Calculated properties

cubic LiI, selenium-for-iodine substitution, 1 in 27; DFT-LDA; net spin moment of the cell: 1.002 μB; largest spin moment on one atom: 0.208 μB
Y<sub>6</sub>GaBi<sub>2</sub> (space group P-62m), neutral gallium interstitial, 27-atom cell; BEEF-vdW; density of states within about 0.4 eV of the Fermi level: 1.083 states/eV per atom
Sc<sub>6</sub>RuCo (space group I4/mmm); MACE-MPA-0 (machine-learned potential); bulk modulus: 57 GPa
Nb<sub>5</sub>Au<sub>2</sub> (space group I4/mmm), neutral niobium vacancy (next to 14 Nb), 35-atom cell, Nb-rich; MACE-MPA-0 (machine-learned potential); defect formation energy: 3.6 eV
(11-20)-oriented Pd<sub>2</sub>NiSb<sub>6</sub> surface (space group P-31m), 13.2 Å film; r2SCAN+rVV10 (remark: doubtful: it includes the strain energy of another functional's geometry); surface energy: 0.9 J/m²
CoSi<sub>4</sub> (space group P3<sub>1</sub>21), iron-for-cobalt substitution, 1 in 6; DFT (r2SCAN); substitution energy: 0.3 eV
Ta<sub>7</sub>GeCo<sub>4</sub> (space group Imma), far pair; hybrid DFT (HSE06) (remark: doubtful: the average over energy may be far from the value at the Fermi level itself, and can even change the other way); density of states within about 0.4 eV of the Fermi level: 0.625 states/eV per atom
(10-10)-oriented Hf<sub>3</sub>Au<sub>2</sub>CuAl<sub>3</sub> surface (space group P-62m), 11.6 Å film; HISS; density of states within about 0.2 eV of the Fermi level: 0.441 states/eV per atom
La4Ni3Pb4 (space group R3), neutral Ni-on-La antisite (7-fold site), 33-atom cell; DFT (r2SCAN); mean outward shift of the defect site's first shell of neighbours: -0.346 Å; largest shift of a host atom: 1.682 Å
ZrPd<sub>4</sub>Al<sub>3</sub> (space group R-3m); DFT (PBEsol); density of states within about 0.4 eV of the Fermi level: 0.541 states/eV per atom
GeAs<sub>2</sub>Te<sub>4</sub> (space group R-3m); hybrid DFT (HSE06); calculated widest gap near the Fermi level: 0.469 eV; calculated gap between filled and empty levels: 0.469 eV
Y<sub>2</sub>ZnGa<sub>3</sub> (space group P3m1), neutral gallium vacancy (site 1 of 3), 24-atom cell; DFT (r2SCAN); density of states within about 0.4 eV of the Fermi level: 0.454 states/eV per atom
(10-10)-oriented Y<sub>3</sub>PdAl<sub>3</sub>Si<sub>2</sub> surface (space group P-62m), 11.8 Å film; HSEsol; work function: 2.9 eV
Li4UO5 (space group I4/m), (110) surface, 18.9 Å film; PET-OMat-S (machine-learned potential); surface energy: 0.5 J/m²
BaPdCuSb<sub>2</sub> (space group P4/nmm), neutral copper on the antimony site (5-fold site), 30-atom cell; DFT (r2SCAN); mean outward shift of the defect site's first shell of neighbours: -0.118 Å; largest shift of a host atom: 0.146 Å
(110)-oriented NbNiCuAl surface (space group F-43m), 10.6 Å film; DFT (PBEsol); surface energy: 2.0 J/m²